Computed values

trigonal KGeO6I (space group #149)
functional: PBE0
volume per atom: 15 A^3/atom